DFT results

Q: What does r2SCAN on r2SCAN+rVV10 geometries give for a surface Si atom (bonded to 2 Si, and to 2 Cl of the adsorbate; 0.7 Å above the adsorbate-free surface's top heavy atom) beside reacted Cl2 (split into 2 × Cl (on Si)) on fully H-covered Si(111) (one terminal H per top Si) (surface concentration Γ = 0.87 nm⁻²) (remark: other products may be lower)?
A: The Q_Bader of Si (ground state) is 1.22 e and the atoms-in-molecules (AIM) charge on Si with the core vacancy present and its charge counted is 0.35 e.

Q: What does r2SCAN on r2SCAN+rVV10 geometries give for a surface Si atom (bonded to 3 O, and to O of the adsorbate; 1.9 Å below the adsorbate-free surface's top heavy atom) beside reacted MeCHO (turned into C2H5O2 (with OH from the slab, on Si)) on (101) face of alpha-cristobalite SiO2 carrying 4.9 hydroxyls per square nanometre as single silanols (surface concentration Γ = 0.61 nm⁻²) (remark: other products may be lower)?
A: The Q_Bader of Si (ground state) is 3.23 e and the atoms-in-molecules (AIM) charge on Si with the core vacancy present and its charge counted is 3.50 e.

Q: What does r²SCAN give for a germanium–vacancy defect pair (Ge_Si–v_N) in beta-N4Si3 in P63/m (charge -3, on the N site with 3 Si at 1.73 to 1.74 Å, atom: Si with 3 N at 1.76 to 1.81 Å and 1 Ge at 2.36 Å, 1.7 Å from the defect)?
A: The QTAIM atomic charge of Si in the ground state is 2.02 e and the change in Si Bader charge relative to the perfect crystal is -1.09 e.

Q: What does r²SCAN give for a carbon–carbon defect pair (C_i–C_i) in 4H-CSi (4H polytype, charge 0, on the C site with 4 Si at 1.88 to 1.90 Å, atom: Si with 5 C at 1.71 to 2.16 Å, 1.7 Å from the defect)?
A: The QTAIM atomic charge of Si in the ground state is 2.78 e and the change in Si Bader charge relative to the perfect crystal is 0.05 e.

Task: estimate the r²SCAN result for an oxygen divacancy (v_O–v_O) in sinoite (N2OSi2) (charge -2, atom: Si with 3 N at 1.75 to 1.96 Å and 1 Si at 2.31 Å, 1.3 Å from the defect) (remark: the vacancy's electrons may be shared out unevenly).
Answer: QTAIM atomic charge of Si in the ground state 1.91 e and change in Si Bader charge relative to the perfect crystal -1.22 e

Task: estimate the r2SCAN on r2SCAN+rVV10 geometries result for a surface Si atom (bonded to 4 Ni and Si, and to N of the adsorbate; 0.2 Å above the adsorbate-free surface's top heavy atom) beside intact adsorbed SiMe3(NMe2) on clean NiSi(010) surface (indexed in Pnma with b as the shortest axis) (surface concentration Γ = 0.89 nm⁻²) (remark: the thin slab distorts; the surface is metastable, as it has a lower form).
Answer: Q_Bader of Si (ground state) 0.69 e and atoms-in-molecules (AIM) charge on Si with the core vacancy present and its charge counted -0.04 e

Q: What does r2SCAN on r2SCAN+rVV10 geometries give for a surface Si atom (bonded to H, 2 Si and 4 Ti; level with the adsorbate-free surface's top heavy atom) beside adsorbed atomic H on clean (001) face of TiSi2 in the C54 structure (surface concentration Γ = 0.64 nm⁻²) (remark: the thin slab distorts; the surface is metastable, as it has a lower form)?
A: The Q_Bader of Si (ground state) is -0.04 e and the atoms-in-molecules (AIM) charge on Si with the core vacancy present and its charge counted is -0.72 e.

Q: What does r2SCAN on r2SCAN+rVV10 geometries give for a Si atom (bonded to 4 O) of intact adsorbed Si(OEt)4 on 0.25 ML O(hcp)/Ru(0001)-(2×2) (surface concentration Γ = 0.99 nm⁻²)?
A: The Q_Bader of Si (ground state) is 3.19 e.

Task: estimate the r2SCAN on r2SCAN+rVV10 geometries result for a surface Si atom (bonded to 3 Co and 2 Si, and to Cl of the adsorbate; level with the adsorbate-free surface's top heavy atom; one of 2 alike) beside intact adsorbed InCl3 on uncovered (111) face of CoSi2 with a terminal silicon–cobalt–silicon trilayer (surface concentration Γ = 0.91 nm⁻²) (remark: at best metastable, as a reacted form is lower).
Answer: Q_Bader of Si (ground state) 0.88 e and atoms-in-molecules (AIM) charge on Si with the core vacancy present and its charge counted -0.06 e